RhPdAs (P4/nmm); DFT (PBEsol); lowest optical phonon at the zone centre (negative if imaginary) 61.61 cm⁻¹
CrMo3C2N2 (P3m1); DFT (PBEsol); lowest optical phonon at the zone centre (negative if imaginary) 138.4 cm⁻¹
Co-Ni-Cu compound CoNi3Cu4 (R3m, no. 160); DFT (PBEsol); lowest optical phonon at the zone centre (negative if imaginary) 51.33 cm⁻¹
Fe-Ni-Al compound Fe4NiAl5 (P4/mmm, no. 123); DFT (PBEsol); lowest optical phonon at the zone centre (negative if imaginary) 111.3 cm⁻¹
strontium tin phosphide (Sr4SnP) (P4/mmm, no. 123); SevenNet-0 (machine-learned potential); lowest optical phonon at the zone centre (negative if imaginary) 38.80 cm⁻¹
Mg-Ni-In compound MgNi6In5 (C2/m, no. 12); SevenNet-l3i5 (machine-learned potential); lowest optical phonon at the zone centre (negative if imaginary) 30.21 cm⁻¹
Ti-Co-Sn compound TiCoSn (P6_3/mmc, no. 194); DFT (PBEsol); lowest optical phonon at the zone centre (negative if imaginary) 97.82 cm⁻¹
MgSnSb2 (I-42d); MACE-MPA-0 (machine-learned potential); lowest optical phonon at the zone centre (negative if imaginary) 36.80 cm⁻¹
Fe-Co-Pt compound FeCoPt (I4mm, no. 107); MACE-MPA-0 (machine-learned potential); lowest optical phonon at the zone centre (negative if imaginary) 114.8 cm⁻¹
Ca-Ag-Zn compound CaAg4Zn2 (I4/mmm, no. 139); DFT (PBEsol); lowest optical phonon at the zone centre (negative if imaginary) 54.42 cm⁻¹
Hf2NiZnN (P4/nmm); DFT (PBEsol); lowest optical phonon at the zone centre (negative if imaginary) 74.06 cm⁻¹
Ag-Cu-Al compound AgCu2Al4 (R-3m, no. 166); DFT (PBEsol); lowest optical phonon at the zone centre (negative if imaginary) 59.31 cm⁻¹